DFT results

formula, symmetry, case, functional, remark, result
monoclinic CsAlTe2, C2/c, -, TASK, -, mh* (harmonic average over directions) 1.161 m_0
trigonal Rb2CuVCl6, P-3m1, -, PBEsol, -, DOS within ~0.2 eV of EF 0.636 states/eV per atom; spin polarization near the Fermi level 99.36 %; largest atomic spin magnetic moment 1.867 μ_B
tetragonal BaCoO2H, P4/mmm, -, r2SCAN, doubtful, E_form -1.5 eV/atom
monoclinic Br, C2/m, -, r2SCAN+D3(BJ), doubtful, "∠(a, c) of the conventional cell 116.2 deg"
orthorhombic Rh5Al3, Cmmm, biaxially strained by -0.5% in the (001) plane, MACE-MPA-0 (machine-learned potential), -, average volume per atom 14 A^3/atom
hexagonal Nb2Mn3Rh, P6_3/mmc, -, LDA, -, DOS within ~0.4 eV of EF 1.105 states/eV per atom
AgGaSe2, Ibam, -, rev-vdW-DF2, -, me* 0.34 m_0
rhombohedral In7P2As4Sb, R3m, pressurized to 6 GPa, r2SCAN, -, a 4.199 angstrom; lattice parameter c 72.24 angstrom; density 5.814 g/cm3; mean nearest-neighbour (NN) spacing 2.551 angstrom; shortest Sb nearest-neighbour distance 2.680 angstrom; maximum first-shell Sb–neighbour separation r_max 2.741 angstrom
trigonal AgCuBrI, P3m1, -, r2SCAN, -, me* 0.20 m_0
tetragonal NpCr2Ge2, I4/mmm, -, rMS-RPBEl, -, DOS within ~0.2 eV of EF 1.417 states/eV per atom; spin polarization near the Fermi level 77.89 %; largest atomic spin magnetic moment 3.634 μ_B
FePd4Au, Pmmm, spins up-up-down-down, HSE06, -, largest atomic spin magnetic moment 3.758 μ_B; energy relative to the FM-initialized state 83.69 meV per Fe atom
cubic MnNi7, Fm-3m, -, PBEsol, -, total magnetic moment per atom 1.0 Bohr magnetons per atom